First-principles data

transition-state theory on RPBE//r2SCAN+rVV10 predicts that the reaction Y-O-H* + ZnEt2 → Y-O-ZnEt* + C2H6 (next cycle's ligand exchange; following O-H* + YCp3 → O-Y(C5H5)2* + CpH and then O-Y(C5H5)2* + H2O → O-Y(C5H5)(OH)* + CpH and then O-Y(C5H5)(OH)* + H2O → O-Y(OH)2* + CpH; the grafted Y is bonded to three O and one OH of the surface) on α-cristobalite SiO2(101) surface with 4.9 single silanol groups/nm² (1.63 nm² cell) (remark: r2SCAN+rVV10 missed its lab check on barriers; a surface group had already gained or lost an atom, unlike in the equation; the reference surface relaxed to a lower form; the starting fragment isn't quite the equation's) has a common logarithm of the reaction rate in s⁻¹ per open site under 1 Torr of reactant gas at 100 °C of -16.5, a common logarithm of the reaction rate in s⁻¹ per open site under 1 Torr of reactant gas at 200 °C of -12.9, a common logarithm of the reaction rate in s⁻¹ per open site under 1 Torr of reactant gas at 300 °C of -10.6 and a common logarithm of the reaction rate in s⁻¹ per open site under 1 Torr of reactant gas at 400 °C of -8.9. transition-state theory on r2SCAN+rVV10 gives the etch step (*Ge)(*Si)(*SiH)Ge(OH) + H2O(g) → (*Ge)(*SiH)Ge(OH)2 + *SiH (H2O breaking the Ge-Si back bond) on H/Si0.5Ge0.5(100)-(2×1) at a coverage of one H on each dimer atom (at the Ge that starts bonded to O at 1.81, Si at 2.40, Si at 2.48 and Ge at 2.45 Å, whose 2.40 Å bond breaks, 1.22 nm² cell) (remark: this method missed its lab check on barriers; one random arrangement of the alloy) a log10 of the elementary-step rate per free surface site in s⁻¹ from the gas at p = 1 Torr and T = 25 °C of -19.1, a log10 of the elementary-step rate per free surface site in s⁻¹ from the gas at p = 1 Torr and T = 250 °C of -10.2, a log10 of the elementary-step rate per free surface site in s⁻¹ from the gas at p = 1 Torr and T = 600 °C of -5.3, a log10 of the elementary-step rate constant in s⁻¹ from the adsorbed state at T = 25 °C of -17.1, a log10 of the elementary-step rate constant in s⁻¹ from the adsorbed state at T = 250 °C of -5.0 and a log10 of the elementary-step rate constant in s⁻¹ from the adsorbed state at T = 600 °C of 1.4. transition-state theory on HSE06-D3(BJ)//r2SCAN+rVV10 predicts that the etch step (*C)2(*CH)CH + HCl(g) → (*C)(*CH)CHCl + *CH (HCl breaking the C-C back bond) on diamond(100)-(2×1):H, one H per dimer carbon atom (1.01 nm² cell) (remark: r2SCAN+rVV10 missed its lab check on barriers) has a log10 of the elementary-step rate per free surface site in s⁻¹ from the gas at p = 1 Torr and T = 25 °C of -66.2, a log10 of the elementary-step rate per free surface site in s⁻¹ from the gas at p = 1 Torr and T = 250 °C of -36.7, a log10 of the elementary-step rate per free surface site in s⁻¹ from the gas at p = 1 Torr and T = 600 °C of -21.0, a log10 of the elementary-step rate constant in s⁻¹ from the adsorbed state at T = 25 °C of -60.3 and a log10 of the elementary-step rate constant in s⁻¹ from the adsorbed state at T = 250 °C of -29.9. transition-state theory on r2SCAN+rVV10 predicts that the reaction GeCl2(g) + H* → GeHCl2* (insertion in a surface bond) at a surface Sn atom next to Ge on H-terminated Ge(001)-(2×1) (2.56 nm² cell) (remark: not checked against measurements) has a common logarithm of the barrier-crossing frequency per free site, in s⁻¹, from the gas at 1 Torr and 300 °C of -0.8, a common logarithm of the barrier-crossing frequency per free site, in s⁻¹, from the gas at 1 Torr and 400 °C of -0.5, a common logarithm of the barrier-crossing frequency per free site, in s⁻¹, from the gas at 1 Torr and 500 °C of -0.2, a log10 k_ads→TS (k in s⁻¹) at 300 °C of 4.1, a log10 k_ads→TS (k in s⁻¹) at 400 °C of 5.4 and a log10 k_ads→TS (k in s⁻¹) at 500 °C of 6.3. transition-state theory on RPBE//r2SCAN+rVV10 predicts that the ligand transfer F* + TiCl4 → Cl* + TiFCl3, which hands Cl to a top Zr atom (originally bonded to 6 F; already with 2 Cl in place of as many F) on beta-ZrF4 (100) (1.54 nm² cell) (remark: r2SCAN+rVV10 missed its lab check on barriers; a higher saddle may lie on the way; other bonds change too; the barrier may be largely the molecule's release from another site; the saddle may be that of another motion) has a log10 of the gas-surface reaction rate per open site in s⁻¹ at 1 Torr and 150 °C, gas phase as the initial state of -17.8, a log10 of the gas-surface reaction rate per open site in s⁻¹ at 1 Torr and 250 °C, gas phase as the initial state of -14.5 and a log10 of the gas-surface reaction rate per open site in s⁻¹ at 1 Torr and 350 °C, gas phase as the initial state of -12.1. transition-state theory on HSE06-D3(BJ)//r2SCAN+rVV10 with a ωB97M-V cluster correction gives the reaction GeCl2(g) + Cl* → GeCl3* (insertion in a surface bond) at a surface Ge atom on (111) face of germanium capped with chlorine atoms (1.25 nm² cell) (remark: not checked against measurements) a common logarithm of the barrier-crossing frequency per free site, in s⁻¹, from the gas at 1 Torr and 300 °C of -7.4, a common logarithm of the barrier-crossing frequency per free site, in s⁻¹, from the gas at 1 Torr and 400 °C of -6.1, a common logarithm of the barrier-crossing frequency per free site, in s⁻¹, from the gas at 1 Torr and 500 °C of -5.2, a log10 k_ads→TS (k in s⁻¹) at 300 °C of 0.6, a log10 k_ads→TS (k in s⁻¹) at 400 °C of 2.2 and a log10 k_ads→TS (k in s⁻¹) at 500 °C of 3.4. transition-state theory on rev-vdW-DF2//r2SCAN+rVV10 predicts that the etch step (*N)3SiF + HCl(g) → (*N)2SiClF + *NH (HCl breaking the Si-N back bond) on a-Si3N4 with 4.3 NH2/nm² and 4.3 NH/nm² (at the Si that starts bonded to F at 1.60, N at 1.73, N at 1.76 and N at 1.78 Å, whose 1.73 Å bond breaks, 1.16 nm² cell) (remark: r2SCAN+rVV10 missed its lab check on barriers; a higher saddle may lie on the way; a lower path may exist; its edge-sharing tetrahedra may be unusually reactive; one patch of a glass that a learned potential made; one site of one small amorphous model; the surface is metastable, as it has a lower form) has a log10 of the elementary-step rate per free surface site in s⁻¹ from the gas at p = 1 Torr and T = 250 °C of -3.9 and a log10 of the elementary-step rate per free surface site in s⁻¹ from the gas at p = 1 Torr and T = 600 °C of -1.5. transition-state theory on RPBE//r2SCAN+rVV10 gives the reaction O-H* + Si2Cl6 → O-Si(SiCl3)Cl2* + HCl (first ligand exchange; SiCl3 = trichlorosilyl) on 4H-SiC(0001) with every top-layer Si capped by one OH (0.98 nm² cell) (remark: r2SCAN+rVV10 missed its lab check on barriers; on the hexagonally stacked one of this polytype's two terraces; this method's largest rise lies between other states) a common logarithm of the reaction rate in s⁻¹ per open site under 1 Torr of reactant gas at 100 °C of -38.3, a common logarithm of the reaction rate in s⁻¹ per open site under 1 Torr of reactant gas at 200 °C of -30.4, a common logarithm of the reaction rate in s⁻¹ per open site under 1 Torr of reactant gas at 300 °C of -25.2 and a common logarithm of the reaction rate in s⁻¹ per open site under 1 Torr of reactant gas at 400 °C of -21.5. transition-state theory on ωB97M-V//r2SCAN+rVV10 predicts that the reaction N2H4(g) + CH3* → N2H3* + CH4(g) (exchange with a surface group; the molecule's H atom bonds to the surface group's C atom, and the rest of the molecule stays on the surface) at a surface Ga atom on otherwise H-covered GaN(0001) (H on three top atoms in four, a neighbouring Ga bears H, 1.05 nm² cell) (remark: not checked against measurements) has a common logarithm of the barrier-crossing frequency per free site, in s⁻¹, from the gas at 1 Torr and 700 °C of 3.9, a common logarithm of the barrier-crossing frequency per free site, in s⁻¹, from the gas at 1 Torr and 900 °C of 3.3, a common logarithm of the barrier-crossing frequency per free site, in s⁻¹, from the gas at 1 Torr and 1100 °C of 3.0, a log10 k_ads→TS (k in s⁻¹) at 700 °C of 5.0, a log10 k_ads→TS (k in s⁻¹) at 900 °C of 6.4 and a log10 k_ads→TS (k in s⁻¹) at 1100 °C of 7.4. transition-state theory on RPBE//r2SCAN+rVV10 gives the reaction NH3(g) → NH2* + H* (dissociative adsorption; NH2 goes to the Al atom and H to the As atom) at two bonded surface atoms (bare Al and bare As) on adsorbate-free AlAs(110) (1.36 nm² cell) (remark: r2SCAN+rVV10 missed its lab check on barriers) a common logarithm of the reaction rate in s⁻¹ per open site under 1 Torr of reactant gas at 550 °C of -0.5, a common logarithm of the reaction rate in s⁻¹ per open site under 1 Torr of reactant gas at 700 °C of 0.1, a log10 surface reaction rate constant (s⁻¹, from the adsorbed state, 400 °C) of 1.5, a log10 surface reaction rate constant (s⁻¹, from the adsorbed state, 550 °C) of 3.7 and a log10 surface reaction rate constant (s⁻¹, from the adsorbed state, 700 °C) of 5.2. transition-state theory on RPBE//r2SCAN+rVV10 predicts that the reaction GeH4(g) → GeH3* + H* (dissociative adsorption; GeH3 goes to the N atom and H to the Al atom) at two bonded surface atoms (bare Al and bare N) on adsorbate-free AlN(11-20) (1.07 nm² cell) (remark: r2SCAN+rVV10 missed its lab check on barriers) has a common logarithm of the reaction rate in s⁻¹ per open site under 1 Torr of reactant gas at 1100 °C of -0.6, a common logarithm of the reaction rate in s⁻¹ per open site under 1 Torr of reactant gas at 1350 °C of -0.1 and a common logarithm of the reaction rate in s⁻¹ per open site under 1 Torr of reactant gas at 1600 °C of 0.3. transition-state theory on rev-vdW-DF2//r2SCAN+rVV10 predicts that the reaction Ge2H6(g) → Ge2H5* + H* (dissociative adsorption) at the two atoms of the upper terrace's last dimer (bare Si and bare Si) on otherwise H-saturated Si(001)(2×1) containing rebonded SB steps (4.73 nm² cell) (remark: r2SCAN+rVV10 missed its lab check on barriers) has a common logarithm of the barrier-crossing frequency per free site, in s⁻¹, from the gas at 1 Torr and 400 °C of 2.4, a common logarithm of the barrier-crossing frequency per free site, in s⁻¹, from the gas at 1 Torr and 600 °C of 2.1, a common logarithm of the barrier-crossing frequency per free site, in s⁻¹, from the gas at 1 Torr and 800 °C of 2.0, a common logarithm of the barrier-crossing frequency per free site, in s⁻¹, from the gas at 1 Torr and 1000 °C of 2.0, a log10 k_ads→TS (k in s⁻¹) at 400 °C of 10.9 and a log10 k_ads→TS (k in s⁻¹) at 600 °C of 11.2. transition-state theory on RPBE//r2SCAN+rVV10 predicts that the etch step CH3Cl(g) → CH3 (on 1 Ti) + Cl (on 1 Ti) (CH3Cl breaking its C-Cl bond) on clean TiN(100) (1.16 nm² cell) (remark: not checked against measurements; its electronic state is in doubt) has a log10 of the gas-surface reaction rate per open site in s⁻¹ at 1 Torr and 25 °C, gas phase as the initial state of -6.8, a log10 of the gas-surface reaction rate per open site in s⁻¹ at 1 Torr and 250 °C, gas phase as the initial state of -2.6 and a log10 of the gas-surface reaction rate per open site in s⁻¹ at 1 Torr and 600 °C, gas phase as the initial state of -0.1. transition-state theory on RPBE//r2SCAN+rVV10 gives the ligand transfer F* + B(OCH3)3 → OCH3* + BF(OCH3)2, which hands OCH3 to a top La atom (originally bonded to 9 F) on (0001) surface of LaF3 (1.33 nm² cell) (remark: r2SCAN+rVV10 missed its lab check on barriers; a higher saddle may lie on the way; a lower path may exist; the saddle covers only a later part of the step) a log10 of the gas-surface reaction rate per open site in s⁻¹ at 1 Torr and 150 °C, gas phase as the initial state of -18.4, a log10 of the gas-surface reaction rate per open site in s⁻¹ at 1 Torr and 250 °C, gas phase as the initial state of -15.0 and a log10 of the gas-surface reaction rate per open site in s⁻¹ at 1 Torr and 350 °C, gas phase as the initial state of -12.8. transition-state theory on rev-vdW-DF2//r2SCAN+rVV10 predicts that the ligand transfer F* + SiBr4 → Br* + SiFBr3, which hands Br to a top In atom (originally bonded to 6 F) on (01-12) surface of InF3 (1.17 nm² cell) (remark: r2SCAN+rVV10 missed its lab check on barriers) has a log10 of the gas-surface reaction rate per open site in s⁻¹ at 1 Torr and 150 °C, gas phase as the initial state of 0.9, a log10 of the gas-surface reaction rate per open site in s⁻¹ at 1 Torr and 250 °C, gas phase as the initial state of 0.8, a log10 of the gas-surface reaction rate per open site in s⁻¹ at 1 Torr and 350 °C, gas phase as the initial state of 0.8, a log10 k_ads→TS (s⁻¹) at 150 °C, adsorbed state as reactant of 9.0, a log10 k_ads→TS (s⁻¹) at 250 °C, adsorbed state as reactant of 9.7 and a log10 k_ads→TS (s⁻¹) at 350 °C, adsorbed state as reactant of 10.1. transition-state theory on RPBE//r2SCAN+rVV10 gives the reaction Sb(CH3)3(g) → Sb(CH3)2* + CH3* (dissociative adsorption) at the two atoms of one dimer (bare As and bare As) on clean GaAs(001)-β2(2×4) (the dimer is a top one, 2.55 nm² cell) (remark: r2SCAN+rVV10 missed its lab check on barriers; a higher saddle may lie on the way) a common logarithm of the barrier-crossing frequency per free site, in s⁻¹, from the gas at 1 Torr and 400 °C of -18.8, a common logarithm of the barrier-crossing frequency per free site, in s⁻¹, from the gas at 1 Torr and 550 °C of -15.1 and a common logarithm of the barrier-crossing frequency per free site, in s⁻¹, from the gas at 1 Torr and 700 °C of -12.5. transition-state theory on ωB97M-V//r2SCAN+rVV10 gives the etch step CH2F2(g) → CH2F (on 1 Hf and 1 O) + F (on 2 Hf), with the surface's Hf-O parted (CH2F2 breaking its C-F bond) on clean (001)-oriented slab of monoclinic HfO2 (1.06 nm² cell) (remark: not checked against measurements; the surface is metastable, as it has a lower form) a log10 of the gas-surface reaction rate per open site in s⁻¹ at 1 Torr and 250 °C, gas phase as the initial state of -2.0, a log10 of the gas-surface reaction rate per open site in s⁻¹ at 1 Torr and 600 °C, gas phase as the initial state of -0.4, a log10 k_ads→TS (s⁻¹) at 25 °C, adsorbed state as reactant of -6.3, a log10 k_ads→TS (s⁻¹) at 250 °C, adsorbed state as reactant of 1.7 and a log10 k_ads→TS (s⁻¹) at 600 °C, adsorbed state as reactant of 6.0. transition-state theory on r2SCAN+rVV10 gives the etch step CHF3(g) → CHF2 (on 1 Ag) + F (on 3 Ag) (CHF3 breaking its C-F bond) on clean Ag(111) (1.15 nm² cell) (remark: not checked against measurements) a log10 of the gas-surface reaction rate per open site in s⁻¹ at 1 Torr and 25 °C, gas phase as the initial state of -23.7, a log10 of the gas-surface reaction rate per open site in s⁻¹ at 1 Torr and 250 °C, gas phase as the initial state of -11.9, a log10 of the gas-surface reaction rate per open site in s⁻¹ at 1 Torr and 600 °C, gas phase as the initial state of -5.3, a log10 k_ads→TS (s⁻¹) at 25 °C, adsorbed state as reactant of -17.1 and a log10 k_ads→TS (s⁻¹) at 250 °C, adsorbed state as reactant of -4.0. transition-state theory on HSE06-D3(BJ)//r2SCAN+rVV10 gives the etch step SF4(g) → F (on 1 W) + SF3 (on 1 O) (SF4 breaking its S-F bond) on clean (001)-oriented slab of monoclinic WO3 (1.08 nm² cell) (remark: not checked against measurements; a higher saddle may lie on the way) a log10 of the gas-surface reaction rate per open site in s⁻¹ at 1 Torr and 25 °C, gas phase as the initial state of -16.3, a log10 of the gas-surface reaction rate per open site in s⁻¹ at 1 Torr and 250 °C, gas phase as the initial state of -9.2, a log10 of the gas-surface reaction rate per open site in s⁻¹ at 1 Torr and 600 °C, gas phase as the initial state of -5.3, a log10 k_ads→TS (s⁻¹) at 25 °C, adsorbed state as reactant of -14.6, a log10 k_ads→TS (s⁻¹) at 250 °C, adsorbed state as reactant of -3.1 and a log10 k_ads→TS (s⁻¹) at 600 °C, adsorbed state as reactant of 3.0. transition-state theory on ωB97M-V//r2SCAN+rVV10 gives the reaction O-Sn(OMe)3* + H2O → O-Sn(OH)(OMe)2* + MeOH (co-reactant's ligand exchange; following O-H* + Sn(OMe)4 → O-Sn(OMe)3* + MeOH; the grafted Sn is bonded to two O and one OH of the surface) on hydroxylated β-Ga2O3(010), with 5.8 terminal OH and 5.8 bridging OH per nm² (1.37 nm² cell) (remark: r2SCAN+rVV10 missed its lab check on barriers) a common logarithm of the barrier-crossing frequency per free site, in s⁻¹, from the gas at 1 Torr and 100 °C of -6.5, a common logarithm of the barrier-crossing frequency per free site, in s⁻¹, from the gas at 1 Torr and 200 °C of -4.8, a common logarithm of the barrier-crossing frequency per free site, in s⁻¹, from the gas at 1 Torr and 300 °C of -3.7, a common logarithm of the barrier-crossing frequency per free site, in s⁻¹, from the gas at 1 Torr and 400 °C of -2.9, a log10 k_ads→TS (k in s⁻¹) at 100 °C of -3.7 and a log10 k_ads→TS (k in s⁻¹) at 200 °C of -0.3. transition-state theory on rev-vdW-DF2//r2SCAN+rVV10 predicts that the reaction SiH2Cl2 → SiH2Cl* + Cl* (dissociative adsorption) on clean Au(111) (1.16 nm² cell) (remark: r2SCAN+rVV10 missed its lab check on barriers; a lower path may exist) has a common logarithm of the barrier-crossing frequency per free site, in s⁻¹, from the gas at 1 Torr and 100 °C of -10.0, a common logarithm of the barrier-crossing frequency per free site, in s⁻¹, from the gas at 1 Torr and 200 °C of -7.6, a common logarithm of the barrier-crossing frequency per free site, in s⁻¹, from the gas at 1 Torr and 300 °C of -6.0, a common logarithm of the barrier-crossing frequency per free site, in s⁻¹, from the gas at 1 Torr and 400 °C of -4.9, a log10 k_ads→TS (k in s⁻¹) at 100 °C of -3.6 and a log10 k_ads→TS (k in s⁻¹) at 200 °C of -0.4. transition-state theory on r2SCAN+rVV10 predicts that the ligand transfer F* + SOCl2 → Cl* + SOFCl, which hands Cl to a top Sc atom (originally bonded to 5 F) on ScF3(100) at its fivefold site (1.62 nm² cell) (remark: this method missed its lab check on barriers; a lower path may exist; the products lie above the transition state) has a log10 of the gas-surface reaction rate per open site in s⁻¹ at 1 Torr and 250 °C, gas phase as the initial state of 2.9, a log10 of the gas-surface reaction rate per open site in s⁻¹ at 1 Torr and 350 °C, gas phase as the initial state of 2.5, a log10 k_ads→TS (s⁻¹) at 150 °C, adsorbed state as reactant of 2.6, a log10 k_ads→TS (s⁻¹) at 250 °C, adsorbed state as reactant of 4.5 and a log10 k_ads→TS (s⁻¹) at 350 °C, adsorbed state as reactant of 5.7.